Calculated properties

Task: estimate the ωB97M-V/SMD//B3LYP-D4 with no outer waters result for the [Hg(C10H12N2O8)(H2O)]²⁻ anion in water (distorted capped trigonal prismatic, singlet, ligand bound by 2 amine N and 4 carboxyl O; ligand, in any protonation state: ethylenediaminetetraacetate).
Answer: intrinsic atomic orbital charge on Hg 1.44 e, intrinsic atomic orbital charge on the ethylenediaminetetraacetate ligand -3.43 e, intrinsic atomic orbital charge on the water ligand -0.01 e and intrinsic atomic orbital charge on the most positive H 0.414 e